Calculated properties

The initial uptake of HfCl4 after the inhibitor ethanol (100 Pa; a full layer wherever it stays) on adsorbate-free TiN(100) paired with non-crystalline SiO₂ bearing 4.1 OH per square nanometre (gas-phase precursor at a pressure of 10 Pa) was studied in transition-state theory on optB88-vdW//r2SCAN+rVV10 (no better than guessing on published processes) (remark: r2SCAN+rVV10 missed its lab check on sticking probabilities; first steps on ideal surfaces, not a film's selectivity; one patch of a glass that a learned potential made; the limits are for a further step that takes 1 s or no time; the slab has a lower form; this approach missed its lab check on selectivity; uptake on TiN(100) is rough), where its lower limit of log10 of the uptake rate on TiN(100) over that on SiO₂ at 350 °C equals -13.3 and its upper limit of lg(R_TiN(100)/R_SiO₂) at T = 350 °C equals -12.3.